{"formula": "α-V4As3", "sg": "Cmcm, #63", "xc": "r²SCAN", "total magnetic moment per atom [Bohr magnetons per atom]": 0.00}